First-principles data

RPBE//rev-vdW-DF2 predicts that the reaction cyclo[C(CH2CH3)CH2CH2CH2CH]* → cyclo[C(CH2CH3)CH2CH2CHCH]* + H* on Rh(100) (remark: the reactant is unbound in this method, so this means little) has an activation energy from the adsorbed reactant of 0.35 eV.

HSE06 gives a Ga dangling bond (two As and one O neighbours) near the interface of Al₂O₃ on Ga-terminated GaAs(001) (0.5 Å into the GaAs from interface 2, the lower cation-terminated (001) face of GaAs against Al2O3, total charge 0, reaction: Ga• + HCl → Ga-Cl + H) (remark: one path at one site in one model; an end point may not be fully relaxed; may include a change elsewhere in the stack; not checked against measurements) a total-energy change from separated reactants to separated products of 0.92 eV.

r²SCAN+rVV10 predicts that one HF molecule on suspended, defect-free monolayer InSe (at the maximum of the minimum-energy path through the sheet) (remark: bonds of the sheet break open; the molecule splits and forms again on the way) has a COM distance from the sheet midplane of 2.76 Å, an angle between the line from the molecule's F to its H and the normal that points away from the sheet of 71 degrees, a Bader charge of the molecule of -0.30 e, a shortest H(molecule)–Se(sheet) distance of 1.66 Å, a shortest F(molecule)–In(sheet) distance of 2.16 Å and a F–H bond length of the molecule of 1.142 Å.

r²SCAN-D4/SMD//B3LYP-D4 predicts that aqueous-phase scission of the silicon–oxygen bond in Si(OH)₃-OSi(OH)F₂ (a molecular model for SiO₂) by the HF₂⁻ ion (3 additional explicit water molecules, 1 M etchant, associative mechanism) (remark: this method missed its lab check; the change with temperature is unreliable) has a lg(k/s⁻¹) per bond from Eyring theory at 80 °C and c(etchant) = 1 mol/L of 6.7.

r²SCAN ΔSCF on HSE06 geometries predicts that an O atom (bonded to 2 Si at 1.62 Å with an angle of 142°; 4.8 Å from the defect's centre; 4.1 Å into the amorphous SiO2 from the interface) at an O vacancy (charge 0; 5.5 Å into the amorphous SiO2 from the interface) in a stack of SiO2 on GaN(1-100) (remark: atoms' shifts narrowly missed their lab check; one small model of the interface) has an O 1s core-level shift relative to the same atom in the defect-free structure of -0.03 eV.

LAK on r²SCAN geometries gives a Ga atom (bonded to 4 O; 3.22 Å from the defect) at an O vacancy (charge 0; the missing O was bonded to 1 In and 2 Ga; nearest metals Ga at 1.5 Å, In at 1.8 Å, Ga at 2.3 Å, Ga at 3.2 Å and Ga at 3.4 Å) in amorphous In-Ga-O with In:Ga = 1:5 (remark: such values missed their lab check; a learned potential made the glass) a ⁷¹Ga quadrupole coupling C_Q (eQV_zz/h) of -6.7 MHz.

r²SCAN+rVV10 on rescaled r²SCAN geometries gives the V_N–Ar complex in MoN [Pnma, orthorhombic] (remark: not checked against measurements; the small cell strains the interstitial, raising its energy) a log10 of the vacancy-to-host-atom ratio at which half of the argon is trapped at 100 °C of -56.9, a log10 of the vacancy-to-host-atom ratio at which half of the argon is trapped at 400 °C of -31.5 and a log10 of the vacancy-to-host-atom ratio at which half of the argon is trapped at 800 °C of -19.7.

PBEsol predicts that the band of the Hf-O stretch of OH bonded to Hf (the highest in wavenumber of 3 such; one mode per cell) at the reacting site after the step O-HfCl(OH)2* + H2O → O-Hf(OH)3* + HCl (earlier: HfCl4 binds at O-H and loses Cl as HCl, then H2O replaces the grafted group's Cl with OH, releasing HCl (twice)) on hydroxylated (101) face of α-cristobalite SiO₂ with 4.9 OH nm⁻² present as single silanols (simulation cell of 1.6 nm²) (remark: the product may have lower forms) has an average bond length for the stretching mode of 1.918 Å.

CCSD(T)//ωB97X-D3(BJ) gives the gas-phase dissociation PCl2(OtBu) → PCl2 + OtBu (remark: not checked against measurements) an energy required to break the bond at T = 0 K of 3.76 eV.

HSE06-D3(BJ)//r²SCAN+rVV10 gives a neutral Zn atom on In's site in 2×2 In adatom structure of clean InN(0001) (surface supercell of 1.30 nm²) (remark: r2SCAN+rVV10 missed its lab check; the polar slab has an unscreened field; the reference's carrier lies at the surface, so it depends on that one's depth) a segregation energy from layer 5 to the adatom position, negative if favorable of -0.14 eV, a ΔE(5 → 1, threefold site) for segregation between atomic layers (negative if favourable) of -0.72 eV and a segregation energy E_seg in the third atomic layer relative to the fifth (negative if favourable) of -0.23 eV.

HSE06 gives Ca on Ga's site next to interstitial Li in wurtzite GaN [P63mc] (charge +1, spin 1/2, about Cs symmetry, nucleus: Ga with 4 N at 1.91 to 2.00 Å, 2.0 Å from the atom with the most spin) (remark: the isotropic part lacks core polarization) an A_iso(⁶⁹Ga) of -67.8 MHz and a ⁶⁹Ga anisotropic hyperfine parameter b (A∥ = a + 2b) of -2.34 MHz.

PBEsol on r²SCAN geometries gives Re on W's site in WSi2 [I4/mmm] (remark: not checked against measurements; may not be converged with the cell's size) a Re impurity formation energy, referenced to bulk Re and bulk W of 0.11 eV.

HSE06 predicts that a substitutional aluminum impurity at the germanium site adjacent to an oxygen vacancy (AlGe–VO) in rutile GeO₂ (charge 0, spin 1/2, about C2v symmetry, nucleus: Al with 5 O at 1.77 to 1.86 Å, part of the defect, 3.72 Å from the atom with the most spin) (remark: this charge is never the stable one; the isotropic part lacks core polarization) has an isotropic ²⁷Al HFCC of 3.29 MHz and a ²⁷Al dipolar hyperfine coupling b (A∥ = a_iso + 2b) of 1.27 MHz.

optB88-vdW//rev-vdW-DF2 gives SiH₃N(CH₃)₂* → N(CH₃)₂* + SiH₃* on HfSi(210) (Si-term., b < c < a) (remark: the same calculation in rev-vdW-DF2 missed its lab check) an activation energy from the adsorbed reactant of 0.63 eV and a TS energy vs. gas-phase reactant of -1.13 eV.

r2SCAN gives an O atom (bonded to 3 In; 2.69 Å from the defect) at an O vacancy (charge +2; the missing O was bonded to 2 In and 1 Ga; nearest metals In at 2.2 Å, In at 2.2 Å, Ga at 2.9 Å, In at 3.1 Å and Ga at 3.2 Å) in amorphous In-Ga-O with In:Ga = 2:1 (remark: such values missed their lab check; a learned potential made the glass) a ¹⁷O C_Q of 5.31 MHz and an electric-field-gradient (EFG) asymmetry η of 0.14.

HSE06 on r²SCAN geometries predicts that an O atom (bonded to 1 In and 2 Ga; 3.16 Å from the defect) at an O vacancy (charge 0; the missing O was bonded to 2 In and 1 Ga; nearest metals Ga at 1.4 Å, In at 2.1 Å, In at 2.5 Å, Ga at 2.9 Å and Ga at 3.3 Å) in amorphous In-Ga-O with In:Ga = 1:2 (remark: such values missed their lab check; a learned potential made the glass) has a ¹⁷O C_Q of 5.96 MHz.